Computed values

HSE06 on r2SCAN geometries predicts that an O atom (bonded to 2 Ga and 1 Zn; 2.39 Å from the defect) at interstitial H (charge +1; as a hydroxyl; nearest metals In at 2.7 Å, In at 2.8 Å, Zn at 2.8 Å, Zn at 2.8 Å and Ga at 3.1 Å) in amorphous In-Ga-Zn oxide (In:Ga:Zn = 2:1:3) (remark: such values missed their lab check; a learned potential made the glass; includes a lasting rearrangement of the glass) has a ¹⁷O quadrupole coupling constant (C_Q) of 5.94 MHz.
r²SCAN predicts that an O atom (bonded to 2 In and 1 Ga; 2.68 Å from the defect) at interstitial H (charge -1; as H on metal; nearest metals In at 1.8 Å, Zn at 2.7 Å, In at 2.9 Å, In at 3.3 Å and Ga at 3.3 Å) in amorphous In-Ga-Zn oxide (In:Ga:Zn = 10:1:1) (remark: such values missed their lab check; a learned potential made the glass; the structure isn't a minimum in HSE06; usually not the lowest form at this charge) has a ¹⁷O quadrupole coupling constant (C_Q) of 3.65 MHz and a quadrupole asymmetry parameter η of 0.65.
LAK on r2SCAN geometries gives an O atom (bonded to 3 In and 1 Zn; 3.48 Å from the defect) at interstitial H (charge +1; as a hydroxyl; nearest metals Zn at 2.4 Å, Zn at 2.5 Å, In at 2.6 Å, In at 2.9 Å and Zn at 2.9 Å) in amorphous In-Zn oxide (In:Zn = 1:3) (remark: such values missed their lab check; a learned potential made the glass; includes a lasting rearrangement of the glass) a ¹⁷O quadrupole coupling constant (C_Q) of 2.19 MHz.
LAK on r2SCAN geometries gives an O atom (bonded to 2 In and 1 Ga; 2.93 Å from the defect) at an O vacancy with one H 2.1 Å away (charge -1; as H on metal; the missing O was bonded to 2 Ga and 1 Zn; the metals nearest to the vacant site are Ga at 1.4 Å, Ga at 1.4 Å, Zn at 1.9 Å, Ga at 3.8 Å and In at 3.8 Å) in amorphous InGaZnO4 of low density (5.24 g/cm³) (remark: such values missed their lab check; a learned potential made the glass; metals trap two of the electrons, and in HSE06 such forms are almost never as stable as charge +1) a ¹⁷O quadrupole coupling constant (C_Q) of 4.45 MHz.
HSE06 on r2SCAN geometries predicts that an O atom (bonded to 3 Ga; 2.77 Å from the defect) at an O vacancy holding one H (charge +1; as H on metal; the missing O was bonded to 3 Ga; nearest metals Ga at 1.9 Å, Ga at 2.0 Å, Ga at 2.1 Å, Ga at 3.0 Å and Ga at 3.5 Å) in amorphous gallium zinc oxide with an atomic Ga:Zn ratio of 5:1 (remark: such values missed their lab check; a learned potential made the glass) has a ¹⁷O quadrupole coupling constant (C_Q) of 5.41 MHz.
LAK on r2SCAN geometries gives an O atom (bonded to 4 Zn; 3.09 Å from the defect) at interstitial H (charge +1; as a hydroxyl; nearest metals Zn at 2.4 Å, Ga at 2.6 Å, Zn at 2.6 Å, Zn at 2.7 Å and In at 2.8 Å) in amorphous In-Ga-Zn-O (In:Ga:Zn = 5:1:6) (remark: such values missed their lab check; a learned potential made the glass) a ¹⁷O quadrupole coupling constant (C_Q) of 0.80 MHz.
LAK on r2SCAN geometries gives an O atom (bonded to 1 In and 2 Ga at 1.86 to 2.01 Å) in amorphous indium gallium oxide with an atomic In:Ga ratio of 2:1 (quenched, defect-free, sample ID 6) (remark: such values missed their lab check; a learned potential made the glass) a ¹⁷O quadrupole coupling constant (C_Q) of 4.18 MHz.
r2SCAN with semicore states gives an O atom (bonded to 4 In at 2.11 to 2.37 Å) in amorphous In-Ga oxide (In:Ga = 1:1) (defect-free, quenched sample 6) (remark: such values missed their lab check; a learned potential made the glass) a ¹⁷O quadrupole coupling constant (C_Q) of -2.02 MHz.
HSE06 on r2SCAN geometries predicts that an O atom (bonded to 2 In and 2 Ga; to 2 In and 1 Ga without the defect; 2.61 Å from the defect) at interstitial H (charge -1; as H on metal; nearest metals In at 1.8 Å, Ga at 1.9 Å, Ga at 2.6 Å, In at 2.7 Å and Ga at 3.2 Å) in amorphous indium gallium oxide with an atomic In:Ga ratio of 1:2 (remark: such values missed their lab check; a learned potential made the glass; usually not the lowest form at this charge) has a ¹⁷O quadrupole coupling constant (C_Q) of 3.15 MHz.
HSE06 on r2SCAN geometries predicts that an O atom (bonded to 4 Zn; 2.86 Å from the defect) at interstitial H (charge -1; as H on metal; nearest metals Zn at 1.7 Å, Zn at 1.8 Å, Zn at 2.8 Å, Zn at 3.3 Å and Zn at 3.4 Å) in amorphous gallium zinc oxide with an atomic Ga:Zn ratio of 1:5 (remark: such values missed their lab check; a learned potential made the glass; usually not the lowest form at this charge) has a ¹⁷O quadrupole coupling constant (C_Q) of 2.38 MHz.
r²SCAN gives an O atom (bonded to 2 Ga and 1 Zn; 3.41 Å from the defect) at an O vacancy with one H 3.9 Å away (charge -1; as H on metal; the missing O was bonded to 1 In and 2 Ga; the metals nearest to the vacant site are In at 1.4 Å, Ga at 1.7 Å, Zn at 2.2 Å, Ga at 2.8 Å and Zn at 3.6 Å) in amorphous In-Ga-Zn-O (In:Ga:Zn = 1:2:1) (remark: such values missed their lab check; a learned potential made the glass; metals trap two of the electrons, and in HSE06 such forms are almost never as stable as charge +1) a ¹⁷O quadrupole coupling constant (C_Q) of 4.75 MHz and a quadrupole asymmetry parameter η of 0.73.
r²SCAN gives an O atom (bonded to 3 In; 3.90 Å from the defect) at an O vacancy holding two H (charge 0; as two H on metals; the missing O was bonded to 3 In and 1 Zn; nearest metals In at 2.0 Å, In at 2.1 Å, In at 2.4 Å, Zn at 2.7 Å and In at 3.3 Å) in amorphous In-Zn oxide (In:Zn = 2:1) (remark: such values missed their lab check; a learned potential made the glass) a ¹⁷O quadrupole coupling constant (C_Q) of 3.75 MHz and a quadrupole asymmetry parameter η of 0.49.
HSE06 on r2SCAN geometries gives an O atom (bonded to 1 Ga and 3 Zn; 2.94 Å from the defect) at an O vacancy with one H 3.6 Å away (charge -1; as H on metal; the missing O was bonded to 3 In and 1 Ga; the metals nearest to the vacant site are Zn at 1.5 Å, Ga at 1.6 Å, In at 2.5 Å, Zn at 2.8 Å and Zn at 3.5 Å) in amorphous In-Ga-Zn-O (In:Ga:Zn = 3:1:2) (remark: such values missed their lab check; a learned potential made the glass; it may ionize in a larger cell; metals trap two of the electrons, and in HSE06 such forms are almost never as stable as charge +1) a ¹⁷O quadrupole coupling constant (C_Q) of -4.01 MHz.
r²SCAN gives an O atom (bonded to 2 Ga and 1 Zn; 2.14 Å from the defect) at interstitial H (charge -1; as a hydroxyl; nearest metals Zn at 2.4 Å, Zn at 2.5 Å, In at 2.6 Å, Ga at 2.9 Å and Ga at 3.3 Å) in amorphous In-Ga-Zn oxide (In:Ga:Zn = 2:3:1) (remark: such values missed their lab check; a learned potential made the glass; metals trap two of the electrons, and in HSE06 such forms are almost never as stable as charge +1; includes a lasting rearrangement of the glass) a ¹⁷O quadrupole coupling constant (C_Q) of 4.98 MHz and a quadrupole asymmetry parameter η of 0.22.
LAK on r2SCAN geometries predicts that an O atom (bonded to 3 In; 2.95 Å from the defect) at interstitial H (charge -1; as H on metal; nearest metals In at 1.9 Å, In at 1.9 Å, In at 2.3 Å, In at 3.0 Å and Zn at 3.6 Å) in amorphous indium zinc oxide with an atomic In:Zn ratio of 5:1 (remark: such values missed their lab check; a learned potential made the glass; usually not the lowest form at this charge) has a ¹⁷O quadrupole coupling constant (C_Q) of 4.13 MHz.
r2SCAN with semicore states gives an O atom (bonded to 3 In and 1 Ga at 1.89 to 2.37 Å) in amorphous In-Ga-Zn-O (In:Ga:Zn = 3:2:1) (quenched, defect-free, sample ID 7) (remark: such values missed their lab check; a learned potential made the glass) a ¹⁷O quadrupole coupling constant (C_Q) of 3.69 MHz.